Simulation summary

Task: estimate the ωB97X-D3(BJ) result for gaseous Pt(CO)3(SMe2)⁻ (doublet, in loosely held pieces, anion of: tricarbonyl(dimethyl sulfide)platinum).
Answer: Hirshfeld charge of the platinum atom -0.02 e and Hirshfeld spin on Pt 0.17